DFT results

hybrid DFT (HSE06) run on diamond cubic Si [Fd-3m], Al on Si's site next to a vacancy of Si, charge -1, spin 1, about D3d symmetry (remark: the ground state is unsure) finished: total spin-up minus spin-down population of the Al atoms = 0.03 electrons, total spin-up minus spin-down population of the Si atoms = 1.97 electrons
RPBE//r2SCAN+rVV10 run on hydroxylated α-Al2O3(0001) with 15.3 bridge-bonded OH per nm², in which 5.1 OH per nm² have been substituted by Cl, reaction OH(surface) + HCl(g) → Cl(surface) + H2O(g), 1.37 nm² surface cell (remark: not checked against measurements; a rebuilt layer, which a real surface needn't reach) finished: integral reaction energy at this coverage, averaged from zero coverage = 0.02 eV, mean reaction energy between 0.7 nm⁻² and this coverage = -0.03 eV
DFT (r2SCAN) run on amorphous mixed oxide of indium, gallium and zinc in the atomic proportions 10:1:1, O atom (bonded to 3 In at 2.08 to 2.20 Å), quenched, defect-free, sample ID 1 (remark: such values missed their lab check; a learned potential made the glass; the sign means little, as η is near 1) finished: ¹⁷O QCC (C_Q) = 6.03 MHz, quadrupolar asymmetry parameter ηQ = 0.98
r2SCAN + T-matrix and Boltzmann transport run on monoclinic HfO2 [P21/c], As on Hf's site, charge -1, no free-carrier scattering, 1e20 defects/cm³, averaged over directions (remark: this method missed its lab check on dopants that give free carriers; the defect's scattering is probably a little low; the host's anharmonic force constants fit less well than usual) finished: κ_lat(200 K) = 18.0 W m-1 K-1, κ_lat(400 K) = 8.78 W m-1 K-1, κ_lat(600 K) = 6.01 W m-1 K-1
r2SCAN-D4/SMD//B3LYP-D4 run on the aqueous cleavage of the In-N bond of In(OH)2(H2O)-NH2 (a cluster model of InN) by water, 3 further explicit waters, in pure water, hydrolysis (remark: this method missed its lab check; the metal has fewer neighbors than in many solids, so may react far more easily than its film; the metal may hold too few waters; ωB97M-V's barriers on metals are below measured ones) finished: ΔG‡ at 25 °C (maximum rise in G from the reactants or any prior minimum) = 41.0 kJ/mol, log10(k_Eyring/s⁻¹) per bond at 25 °C in pure water = 5.6
r2SCAN ΔSCF on HSE06 geometries run on Si(001)–SiO2 interface model 3, Si atom (bonded to 3 Si at 2.31 to 2.38 Å; 0.0 Å from the defect's centre; 0.7 Å into the Si from the interface) at a Si dangling bond (backed by three Si, a centre of the Pb family) (charge -1; 0.7 Å into the Si from the interface) in a stack (remark: atoms' shifts narrowly missed their lab check; one small model of the interface; the frozen core made Si's shifts 12% too large in test molecules) finished: Si 2p CLS vs. the same atom with the defect absent = -1.53 eV
DFT (PBEsol) run on Ir [Fm-3m, no. 225], (111)[11-2] shear at a constant hydrostatic pressure of 4 GPa, other stress components relaxed, stress and strain relative to the hydrostatic state (remark: past the first instability in r2SCAN) finished: shear stress based on instantaneous area at a shear strain γ of 12.2% = 20.4 GPa, shear stress based on instantaneous area at a shear strain γ of 14% = 21.3 GPa, shear stress based on instantaneous area at a shear strain γ of 15.4% = 21.4 GPa, shear stress based on instantaneous area at a shear strain γ of 17.5% = 21.0 GPa, shear stress based on instantaneous area at a shear strain γ of 21% = 16.9 GPa
rev-vdW-DF2 run on the reaction Ni(CH3N(CH3)CHCH(CH3)O)(dmap)* → Ni(dmap)* + CH3N(CH3)CHCH(CH3)O* on Ni/Si-terminated NiSi(111), dmap: 1-dimethylamino-2-propoxide (remark: this method puts whole depositions too far uphill) finished: reaction energy with each species adsorbed separately = -1.82 eV
PBE0-D3(BJ)//ωB97X-D3(BJ) run on the gas-phase ion-pair formation e⁻ + Mo(OMe)4 → Mo(OMe)3⁺ + OCH3⁻ + e⁻ (remark: not checked against measurements; a ground state's spin is unsure) finished: thermodynamic threshold (T = 0 K) = 8.14 eV
DFT (r2SCAN) run on wurtzite ZnO [P63mc, no. 186], iron at an interstitial site finished: shortest Fe–O separation, defect charge +3 = 1.84 Å, shortest Fe–O separation, defect charge +2 = 1.86 Å, shortest Fe–O separation, defect charge +1 = 1.81 Å
RPBE run on Si-site Cu at the symmetric tilt grain boundary with (112) boundary plane and [1-10] tilt axis in C11b WSi2, one impurity atom per 0.82 nm² (remark: not checked against measurements) finished: Rice-Wang change in work of separation per solute atom, solute at its most stable site on either fracture surface (negative if embrittling) = 0.60 eV
HSE06 on r2SCAN geometries run on InAs [F-43m], intrinsic stacking fault on (111), with 10×10²⁰ free holes per cm³ (remark: not checked against measurements; the cell has little or no gap) finished: fault energy per unit area = 25.6 mJ/m²
r2SCAN+rVV10//rev-vdW-DF2 run on the reaction star-C4* → CCC* + C* on Al-terminated γ-TiAl(110), star-C4: three bare carbon atoms around a fourth (remark: not checked against measurements; the slab's lower magnetic state isn't used) finished: reaction energy with each species adsorbed separately = -0.48 eV
r2SCAN on r2SCAN+rVV10 geometries run on Pca2_1 Hf0.5Zr0.5O2 (001) slab in vacuum (6 cation layers), H2O coverage of 4 per 26 Å² on each side, polar axis along [001], Hf and Zr on alternating planes, faces identified by the as-cut polarization (remark: the same calculation in r2SCAN+rVV10 missed its lab check; the film left that phase as it relaxed, and what it became depends on the search; rough, as the bare film leaves this phase) finished: ΔE_ads per H2O vs. the bare slab (exothermic if negative) = -1.059 eV
RPBE run on RuSi [Pm-3m, no. 221], silicon interstitial (remark: not checked against measurements) finished: effective defect formation energy in the stoichiometric compound at 300 °C = 5.68 eV
r2SCAN on r2SCAN+rVV10 geometries run on La dopant on the Hf site at the 180° (010) domain wall in orthorhombic Pca2_1 HfO2, tetragonal motif maintained across the boundary, polar layers not offset, defect with charge -1 at (0, 0, 0) in the paraelectric parent cell, 106 Å² of boundary per defect (remark: not checked against measurements; uncorrected for its images' field, which can attract the wall) finished: domain-wall binding energy of the defect (positive = bound) = 0.224 eV, unsigned energy difference of the defect between the two domains = 0.003 eV